First-principles data

Crystal  Symmetry  Case  Theory  Remark  Result
hexagonal La2O3  P-3m1  Ge on La's site next to N on O's site, charge +2, at a 4-fold site of O, C1 symmetry, local vibrational mode: the 2nd highest of 3 found about its light atoms  r²SCAN  further local modes may be missing  fraction of the mode's kinetic energy on a nearby O atom (largest contribution among 3 such atoms) 0.35; fractional contribution of a nearby oxygen atom to the kinetic energy of the mode (2nd highest of 3 such contributions) 0.23; fractional contribution of the defect's nitrogen atom to the kinetic energy of the mode 0.14; kinetic energy fraction of the mode localized on a Ge neighbor at 1.85 Å from the defect N 0.12; squared amplitude of the normalized mass-weighted eigenvector on a nearby O atom (3rd largest value among 3 such atoms) 0.07; fraction of the mode's kinetic energy on one O atom 1.51 Å from the defect N atom 0.04
MoSi2(112) surface reaction Si2H6* → SiH3SiH2* + H* (tetragonal structure, Si-terminated slab, 16.9 at./nm² of preadsorbed Si)  -  1.24 nm² cell  harmonic transition-state theory on RPBE//rev-vdW-DF2  the layer has a lower arrangement that the search missed; the surface itself rearranges; counts from the reactant's rearranged layer  log10 of the fraction of gas-phase collisions with the surface that lead to reaction at 300 °C -9.2
quartz (silicon(IV) oxide)  No. 154  Sc_Si, charge 0, spin 1/2, about C1 symmetry, nucleus: Sc with 4 O at 1.89 to 2.11 Å, part of the defect, 2.11 Å from the atom with the most spin  r2SCAN on HSE06 geometries  HSE06, which gave the structure, may spread the hole too far  site spin magnetisation (Voronoi-cell integration) -0.022 electrons
Ag_6 on bare Ge(100)-p(2×2) featuring buckled surface dimers, no passivation  -  unreacted with the surface  rev-vdW-DF2  the same calculation in r2SCAN+rVV10 missed its lab check; may include a change of the surface itself; an atom lies within the surface  energy of the heaped or upright form less the flat-lying form 0.36 eV